First-principles data

HfZrS2TeSe (space group C2) by rSCAN (remark: doubtful: it includes the strain energy of another functional's geometry) → ΔEf -1.21 eV per atom
NbWCN (space group P3m1) by r2SCAN meta-GGA → ΔEf -0.69 eV per atom